First-principles data

When RbAgHgTe2(100) (space group No. 12) (20.6 Å film) is calculated with DFT (LDA), the electron affinity is 3.87 eV.
When SmTl9Te6 (space group No. 87) is calculated with mBEEF, the electronic DOS in a window of about ±0.4 eV centered on the Fermi energy is 0.496 states/eV per atom, the spin polarisation of the electronic states near the Fermi level is 45.28 % and the maximum local spin moment is 5.451 μB.
We ran DFT (LDA) on the point defect P_O (site 2 of 2) in MgIn2GeO6 (space group No. 146) (1 in 24) and found that its total magnetic moment per cell is 1 μB and its maximum local spin moment is 0.505 μB.
We ran DFT-PBEsol on the neutral point defect Ir_i in Mg4La2IrCu (space group No. 38) (24-atom cell, from the pure elements) and found that its formation enthalpy is -0.22 eV.